[EAM (force field)] Ti3MoAl2 intermetallic (P-3m1): lowest Γ-point phonon frequency excluding acoustic modes (imaginary reported as negative) = 101.3 cm^-1
[DFT-r2SCAN] BaPd2AsSb (Fmmm): N(E) within ~0.4 eV of E_F = 0.396 states/eV per atom
[DFT-r2SCAN] YMn2Pd9 intermetallic (P4/mmm), Li_Pd center (site 2 of 4), 1 in 18 (remark: not the ground state): substitution energy E_sub = -0.40 eV
[PBEsol+DMFT] MnCoNi2 intermetallic (I4/mmm), (100) slab, 6.9 Å film: calculated band gap = 0.00 eV